DFT results

- ZrIrGa5 (P4/mmm), -1% biaxial strain in the (001) plane: DFT (r2SCAN) lattice parameter along the a axis 4.180 Å, c 6.741 Å, crystal density 8.912 g/cm^3, mean nearest-neighbour (NN) spacing 2.616 Å, minimum first-shell distance around Ir 2.511 Å, longest Ir–neighbour distance in the first coordination sphere 2.511 Å
- C$_{24}$H$_{15}$NF$_6$O$_8$S$_8$ (P$\bar{1}$): rVV10 crystal density 2.074 g/cm^3, mean nearest-neighbour (NN) spacing 1.336 Å, lattice parameter along the a axis 7.338 Å, b-axis lattice constant 9.606 Å, c 10.32 Å, average distance from the N site to its 6 nearest neighbors 1.863 Å
- WRh$_3$ (Pm$\bar{3}$m): DFT (PBEsol) DOS within ~0.2 eV of E$_F$ 0.723 states/eV per atom, ⟨v$_F$⟩ 3.959 10⁵ m/s, polycrystalline shear modulus in the Voigt-Reuss-Hill approximation 176.1 GPa, isotropic Young's modulus in the Voigt–Reuss–Hill (VRH) scheme 446.2 GPa, relative energy vs. the P63/mmc polymorph 58.32 meV per atom, Poisson's ratio (Voigt–Reuss–Hill average) 0.267
- BaRuN$_3$ (Pmc2$_1$): vdW-DF-cx ΔE$_f$ -0.5 eV/atom
- Y$_2$Co$_5$P$_2$ (P4/mmm): PET-OMat-S (machine-learned potential) bulk elastic modulus 123 GPa
- Ta3Ni (Pm-3n): hybrid DFT (HSE06) bulk elastic modulus 215 GPa
- Co$_4$PtFe (Pmm2): PBEsol+DMFT largest local d moment surviving at long times in the paramagnet 2.089 μB, largest instantaneous d-shell moment m$_{inst}$ 2.538 μB
- orthorhombic calcium fluoride: PET-MAD-S 1.6+D3(BJ) (machine-learned potential) bulk elastic modulus 89 GPa [lab value: bulk modulus 74.5 GPa (PbCl2 type)]
- AgRa$_2$ReO$_6$ (Fm$\bar{3}$m): PET-MAD-S 1.6 (machine-learned potential) bulk elastic modulus 80 GPa
- carbon diselenide (P$\bar{3}$m1): r2SCAN+rVV10 crystal density 5.613 g/cm^3, mean nearest-neighbour (NN) spacing 2.250 Å, lattice parameter along the a axis 3.087 Å, c 6.091 Å, smallest separation between any carbon atom and another atom 2.250 Å
- Pb$_2$H$_3$I (P$\bar{3}$m1): hybrid DFT (HSE06) DOS within ~0.2 eV of E$_F$ 0.014 states/eV per atom
- KGaSiS$_4$ (I$\bar{4}$), I$\bar{4}$ configuration, 33% heteroatomic pairs: SevenNet-l3i5 (machine-learned potential) ΔE$_f$ -0.8 eV/atom
- LiMnPO (Pmma): BEEF-vdW atomic volume 13 Å3/atom
- YCu$_2$BiO$_2$Se$_2$ (Cmm2), 10 GPa: hybrid DFT (HSE06) calculated band gap E$_g$ 2.3 eV
- Sr$_2$ZrTiN$_4$ (P4mm): hybrid DFT (HSE06) calculated band gap E$_g$ 2.0 eV
- Sc$_2$In$_3$AlN$_6$ (P3m1), +1.2% (0001) biaxial strain: PET-MAD-S 1.6 (machine-learned potential) atomic volume 12 Å3/atom